Computed values

dissociation of adsorbed NH into adsorbed H and N on Mo(321) by harmonic transition-state theory on r2SCAN+rVV10//rev-vdW-DF2 (remark: the same calculation in rev-vdW-DF2 missed its lab check on barriers) -> log10(kf/s⁻¹) at 200 °C 3.4, log10(kf/s⁻¹) at 300 °C 5.1, log10(kf/s⁻¹) at 400 °C 6.3, log₁₀(k_−1/s⁻¹), reverse step, per site with θ = 1 for each reacting adsorbate, T = 300 °C 1.4
elementary step cyclo[C(CH(CH₃)₂)CHCHC(CH₃)(O)CHCH]* + O* -> cyclo[C(CH(CH₃)₂)CHCC(CH₃)(O)CHCH]* + OH* on the Ru(101̄5) surface by harmonic transition-state theory on r2SCAN+rVV10//rev-vdW-DF2 (remark: the same calculation in rev-vdW-DF2 missed its lab check on barriers; a much lower path may exist) -> base-10 logarithm of the per-site forward rate constant in s⁻¹ at 200 °C and unit coverages -4.8, base-10 logarithm of the per-site forward rate constant in s⁻¹ at 300 °C and unit coverages -1.8, base-10 logarithm of the per-site forward rate constant in s⁻¹ at 400 °C and unit coverages 0.4, log₁₀(k_−1/s⁻¹), reverse step, per site with θ = 1 for each reacting adsorbate, T = 300 °C -0.3